Compound & Space group & Functional & Remark & Formation energy referenced to the P$\bar{6}$2m phases of CrRh$_5$ and VRh$_5$ [meV/atom] \\
\hline
V$_3$CrRh$_{20}$ & Fmm2, No. 42 & GAM & doubtful: it includes the strain energy of another functional's geometry & -1.258 \\